{"formula": "CrRu2MgZn", "sg": "Pmmn", "xc": "DFT (r2SCAN)", "unit cell dimension a [Å]": 2.950, "lattice constant b [Å]": 16.18, "unit-cell parameter c [Å]": 5.861, "theoretical density [g/cm3]": 8.163, "mean distance to the closest neighbouring atom [Å]": 2.569, "minimum first-shell distance around Cr [Å]": 2.498}
{"formula": "Mg2AgAl", "sg": "P63/mmc", "case": "at the lattice parameters of Mg2CuAl", "xc": "AM05", "N(E) within ~0.2 eV of EF [states/eV per atom]": 0.285}
{"formula": "Sc3CuO", "sg": "P4/mbm", "xc": "MACE-MPA-0 (machine-learned potential)", "incompressibility [GPa]": 99}
{"formula": "ordered InP0.25As0.75", "sg": "Amm2", "xc": "DFT (PBEsol)", "cell volume per atom [A^3/atom]": 27.5}
{"formula": "YCuPb", "sg": "P63/mmc", "xc": "r2SCAN+rVV10", "N(E) within ~0.2 eV of EF [states/eV per atom]": 0.295}
{"formula": "TaHg3", "sg": "P-6m2", "xc": "RPA@r2SCAN", "remark": "doubtful: it includes the strain energy of another functional's geometry", "enthalpy of formation [eV atom⁻¹]": 0.26}
{"formula": "SrPtSn3", "sg": "I4mm", "case": "at the lattice parameters of SrPtGe3", "xc": "DFT (r2SCAN)", "calculated electronic band gap [eV]": 0.00}
{"formula": "Mn2S3", "sg": "R-3c", "case": "at 6 GPa", "xc": "HSE12", "highest spin magnetic moment among all atomic sites [Bohr magnetons]": 3.482}
{"formula": "MnSi6", "sg": "Cmcm", "case": "on the lattice of MnAl6", "xc": "DFT (r2SCAN)", "N(E) within ~0.4 eV of EF [states/eV per atom]": 0.460, "spin polarization near the Fermi level [%]": 2.75, "highest spin magnetic moment among all atomic sites [Bohr magnetons]": 2.787}
{"formula": "Rb2LiAuH6", "sg": "I4/mmm", "case": "-0.5% uniaxial strain along [100]", "xc": "DFT (PBEsol)", "remark": "doubtful: two programs disagree under PBEsol", "CBM effective mass [m0]": 0.68}
{"formula": "ScZrCoSi2", "sg": "C2/m", "xc": "TPSS", "remark": "doubtful: it includes the strain energy of another functional's geometry", "enthalpy of formation [eV atom⁻¹]": -0.91}
{"formula": "SrFeSn3", "sg": "I4mm", "xc": "PBEsol+SOC", "magnetization M [μ_B/atom]": 0.30}
{"formula": "MgPbSn2Se4", "sg": "P2/m", "case": "shear strain of +3.6% between the [100] and [010] directions", "xc": "MS2", "calculated electronic band gap [eV]": 0.00}
{"formula": "Co4AgRu5", "sg": "P4/mmm", "case": "at the lattice parameters of Co4AgAl5", "xc": "DFT (PBEsol)", "N(E) within ~0.2 eV of EF [states/eV per atom]": 1.448, "spin polarization near the Fermi level [%]": -42.01, "elastic stiffness c11 [GPa]": 244.4, "elastic stiffness c12 [GPa]": 269.2, "elastic stiffness c13 [GPa]": 349.9, "elastic stiffness c33 [GPa]": 262.5}
{"formula": "Sn3Cd2S5", "sg": "R3m", "xc": "rev-vdW-DF2", "CBM effective mass [m0]": 0.25}
{"formula": "TaMoCo5Pt", "sg": "C2", "xc": "PET-OMat-S (machine-learned potential)", "cell volume per atom [A^3/atom]": 12.5}
{"formula": "TaMoSSe3", "sg": "P-3m1", "case": "at 8 GPa", "xc": "vdW-DF2", "N(E) within ~0.4 eV of EF [states/eV per atom]": 0.376}
{"formula": "CaPbSeO6", "sg": "P312", "xc": "DFT (PBEsol)", "Hill shear modulus [GPa]": 44.42, "Young's modulus E in the Hill approximation [GPa]": 115.8, "elastic stiffness c11 [GPa]": 214.3, "elastic stiffness c12 [GPa]": 115.9, "elastic stiffness c13 [GPa]": 49.70}
{"formula": "NiMn2NbO6", "sg": "P1", "xc": "DFT (r2SCAN)", "remark": "doubtful", "CBM effective mass [m0]": 2.76}
{"formula": "LiNbO3-type ZnSnO3", "sg": "R3c", "case": "+1.2% [1-100] uniaxial strain", "xc": "rigid-ion Morse (force field)", "elastic strain energy [meV per atom]": 1.205, "uniaxial normal stress (compression negative) [GPa]": 2.941}
{"formula": "BaAgPTe4", "sg": "I-4", "xc": "hybrid DFT (HSE06)", "R(589 nm) [%]": 21.42, "refractive index at 589 nm": 2.537, "k at 589 nm": 0.635, "refractive index at 193 nm": 1.713, "k at 193 nm": 1.415}
{"formula": "Cu3PTe4", "sg": "P-43m", "xc": "DFT (r2SCAN)", "enthalpy of formation [eV atom⁻¹]": -0.02}
{"formula": "α-MoB2", "sg": "P6/mmm", "xc": "DFT (r2SCAN)", "N(E) within ~0.2 eV of EF [states/eV per atom]": 0.475, "average vF [10⁵ m/s]": 6.708}
{"formula": "ZrGeSiN4", "sg": "Imma", "xc": "GLLB-SC", "calculated electronic band gap [eV]": 1.90}